Computed values

Calculations on Mg2GeO4 in I4/mmm (pressurized to 16 GPa) with PBEsol yield a directional harmonic mean hole mass ⟨1/m_h*⟩⁻¹ of 1.196 mₑ. With r²SCAN, we obtain for Mg2Cd2S3Se in C2 a directional harmonic mean hole mass ⟨1/m_h*⟩⁻¹ of 0.565 mₑ and a total energy with respect to the Amm2-ordered phase of 0.237 meV atom⁻¹. Calculations on C4Cl3CoO4Pb in R3 with r2SCAN+D3(BJ) (remark: doubtful) yield a directional harmonic mean hole mass ⟨1/m_h*⟩⁻¹ of 7.165 mₑ. Calculations on CsRbLi2Br4 in Imm2 (applied [100]–[010] shear of +1.2%) with r2SCAN+D3(BJ) (remark: doubtful) yield a directional harmonic mean hole mass ⟨1/m_h*⟩⁻¹ of 1.320 mₑ. With PBEsol, we obtain for CH3SiNO in Pnma (at the lattice parameters of CH3GeNO) a directional harmonic mean hole mass ⟨1/m_h*⟩⁻¹ of 2.878 mₑ. Calculations on CaSnO3 in R-3 (applied [0001]–[1-100] shear of +2.25%) with LMBJ (remark: doubtful) yield a directional harmonic mean hole mass ⟨1/m_h*⟩⁻¹ of 2.598 mₑ. Calculations on CsLiTeBr4Cl2 in C2 (pressurized to 4 GPa) with r²SCAN (remark: doubtful) yield a directional harmonic mean hole mass ⟨1/m_h*⟩⁻¹ of 2.593 mₑ. Calculations on TiPt2S6 in P-31m with r2SCAN+rVV10 yield a directional harmonic mean hole mass ⟨1/m_h*⟩⁻¹ of 0.559 mₑ. With r²SCAN, we obtain for BaCu2TiS4 in I222 (pressurized to 4.5 GPa) a directional harmonic mean hole mass ⟨1/m_h*⟩⁻¹ of 0.376 mₑ. Calculations on Rb2MgCaF6 in Fm-3m with PBEsol (remark: doubtful) yield a directional harmonic mean hole mass ⟨1/m_h*⟩⁻¹ of 3.168 mₑ. With LDA, we obtain for CsPbCO3H in P-6m2 a directional harmonic mean hole mass ⟨1/m_h*⟩⁻¹ of 0.096 mₑ. Experiment gives GaP (F-43m) a hole mass of 0.6 m_e (weighted average). With r²SCAN, we obtain for hexagonal GaP a directional harmonic mean hole mass ⟨1/m_h*⟩⁻¹ of 0.283 mₑ. With PBEsol, we obtain for ZnAl2SnN4 in Pm a directional harmonic mean hole mass ⟨1/m_h*⟩⁻¹ of 0.494 mₑ, a polycrystalline shear modulus in the Voigt-Reuss-Hill approximation of 86.15 GPa, an E_VRH of 221.3 GPa, a Poisson's ratio (Hill) of 0.285 and an aggregate compressional wave velocity V_P of 7.472 km s⁻¹. With SOGGA, we obtain for Sr5Se4Te in I4/m a directional harmonic mean hole mass ⟨1/m_h*⟩⁻¹ of 0.380 mₑ, a polycrystalline shear modulus in the Voigt-Reuss-Hill approximation of 27.35 GPa, an E_VRH of 67.80 GPa, an elastic stiffness coefficient c11 of 94.69 GPa and an elastic stiffness coefficient c12 of 22.91 GPa. Calculations on CBrN in R3m with LDA yield a directional harmonic mean hole mass ⟨1/m_h*⟩⁻¹ of 1.397 mₑ, a polycrystalline shear modulus in the Voigt-Reuss-Hill approximation of 8.03 GPa, an E_VRH of 20.58 GPa, an elastic stiffness coefficient c11 of 16.12 GPa and an elastic stiffness coefficient c12 of 6.81 GPa. Calculations on Hf3S5Se in Cm with rev-vdW-DF2 yield a directional harmonic mean hole mass ⟨1/m_h*⟩⁻¹ of 0.317 mₑ. Calculations on C6H9N3S2 in P21 with OFR2 (remark: doubtful) yield a directional harmonic mean hole mass ⟨1/m_h*⟩⁻¹ of 3.285 mₑ. Calculations on AlAsSiS in P3m1 (+0.5% equibiaxial strain in (0001)) with LAK yield a directional harmonic mean hole mass ⟨1/m_h*⟩⁻¹ of 0.563 mₑ and an optical transition energy (median) of 5.508 eV. With PBEsol, we obtain for In4Al2P5As in P3m1 a directional harmonic mean hole mass ⟨1/m_h*⟩⁻¹ of 0.209 mₑ. With PBEsol, we obtain for SiGeS4 in I-4 (remark: doubtful) a directional harmonic mean hole mass ⟨1/m_h*⟩⁻¹ of 1.093 mₑ. Calculations on MgZn4S4Se in Imm2 with vdW-DF3-opt2 yield a directional harmonic mean hole mass ⟨1/m_h*⟩⁻¹ of 0.429 mₑ. With PBEsol, we obtain for AgRbSn2O3 in R-3m a directional harmonic mean hole mass ⟨1/m_h*⟩⁻¹ of 0.200 mₑ and an optical transition energy (median) of 3.481 eV. Calculations on C4H7I2NTe2 in Cc (ε_[001] = +3.6%, uniaxial) with r²SCAN yield a directional harmonic mean hole mass ⟨1/m_h*⟩⁻¹ of 2.949 mₑ, a total energy per atom referenced to zero strain of 0.678 meV atom⁻¹ and a uniaxial normal stress (compression negative) of 0.323 GPa. Calculations on Cs2NiBr5 in P4/mmm with HSE06 (remark: doubtful) yield a directional harmonic mean hole mass ⟨1/m_h*⟩⁻¹ of 1.257 mₑ. With rVV10, we obtain for C18H10Cl2 in P-1 (pressurized to 4 GPa) (remark: doubtful: two programs disagree under rVV10) a directional harmonic mean hole mass ⟨1/m_h*⟩⁻¹ of 1.932 mₑ. Calculations on CuGa2PS2 in I-4m2 with r²SCAN yield a directional harmonic mean hole mass ⟨1/m_h*⟩⁻¹ of 0.405 mₑ. Calculations on Mg2Pb3S3Se2 in Imm2 (-1% equibiaxial strain in (001)) with r²SCAN yield a directional harmonic mean hole mass ⟨1/m_h*⟩⁻¹ of 0.253 mₑ, a total energy per atom referenced to zero strain of 1.745 meV atom⁻¹ and a ⟨σ_∥⟩ (tension positive) of -1.130 GPa. Calculations on Sc2S2Se in R3m with v2-sregTM yield a directional harmonic mean hole mass ⟨1/m_h*⟩⁻¹ of 0.922 mₑ. Calculations on BaSrTiSe4 in P21/m with r²SCAN (remark: doubtful) yield a directional harmonic mean hole mass ⟨1/m_h*⟩⁻¹ of 0.832 mₑ. With r2SCAN+D3(BJ), we obtain for CClN in I4mm (at 1.5 GPa) a directional harmonic mean hole mass ⟨1/m_h*⟩⁻¹ of 1.335 mₑ. Calculations on 3R-LaCuO2 ((11-20)-plane biaxial strain: +3%, cell clamped out of plane) with PBEsol (remark: doubtful) yield a directional harmonic mean hole mass ⟨1/m_h*⟩⁻¹ of 2.112 mₑ. With r2SCAN+rVV10, we obtain for Cs2H2Te in C2/c (+1% biaxial strain in the (010) plane) (remark: doubtful) a directional harmonic mean hole mass ⟨1/m_h*⟩⁻¹ of 2.104 mₑ.